Computed values

crystal, space group, method, result
PbZnVO5H, "P212121, #19", r2SCAN, electronic dielectric permittivity εel (r2SCAN meta-GGA) 4.66
BeV3N, "Cmcm, #63", r2SCAN, total magnetic moment per atom 0.0 Bohr magnetons per atom